Computed values

At the PBEsol on rescaled r²SCAN geometries level, a free-standing 0.67 nm thick (110) film of Mo (Im-3m) (3 atomic layers, with 7.1 F atoms/nm² adsorbed in an ordered layer on the top face) (remark: not checked against measurements) shows an adsorption energy per F atom (against ½ F2, negative if bound, without zero-point energy) of -4.09 eV.
According to transition-state theory on r²SCAN+rVV10, the reaction O-H* + Hf(NMe2)4 → O-Hf(NMe2)3* + HNMe2 (Hf(NMe2)4 = tetrakis(dimethylamido)hafnium) at a full inhibitor layer of methoxytrimethylsilane (bound by SiMe3(OMe) + H* → SiC3H9* + CH4O; 2.5 per nm²), less one molecule per cell, on a-HfO2 with an OH site density of 6.7 sites/nm² (1.19 nm² periodic slab, gas held at 10 Pa) (remark: not checked against measurements; from a constrained structure, not a true saddle; one patch of a glass that a learned potential made; with estimated vibrations) has a log10 of the prefactor of the reaction from the adsorbed state in s⁻¹ (250 °C) of 9.9, a log10 of the rate constant of the reaction from the adsorbed state in s⁻¹ (250 °C) of 11.9, a log10 of the reverse rate constant in s⁻¹ (250 °C) of 11.4 and a log10 of the reaction probability per collision (250 °C) of 0.0.